First-principles data

Compound & Space group & Case & Method & Remark & Result \\
\hline
Co$_{2}$Cu(100) surface & No. 139 & 3.8 Å thin film & PW91 & - & total magnetic moment per atom 1.25 μB per atom \\
Si$_{4}$TaTi & No. 22 & - & PET-OMat-S (machine-learned potential) & - & V/N 14.5 Å³ per atom \\
cobalt disilicide & - & slab cut parallel to the (111) plane, approx. thickness 12 Å, Ti instead of the outermost Si & revPBE & - & calculated energy band gap 0.00 eV \\
Ga3AlAs4 & Pmm2 & neutral As vacancy (next to 4 Ga), 32-atom cell & PBEsol & - & mean outward NN displacement Δr around the defect -0.254 angstrom; largest displacement of a host atom 0.283 angstrom \\
Ge$_{6}$Pb$_{2}$Si$_{3}$Sn & No. 157 & Pb$_{\mathrm{Si}}^{0}$ center (next to 3 Ge and 1 Pb), 36-atom supercell, elemental reference states & r²SCAN & - & defect formation energy 0.04 eV \\
PdNi2 & P-3m1 & (10-10) surface, 9.1 Å film & r²SCAN & doubtful: it includes the strain energy of another functional's geometry & specific surface energy 1.90 J/m² \\
SnGe4STe4 & R3m & (11-20) surface, 8.4 Å film & PET-MAD-S 1.6 (machine-learned potential) & - & specific surface energy 0.26 J/m² \\
InBr3 & C2/m & - & GLLB-SC & - & calculated min. direct gap 4.383 eV \\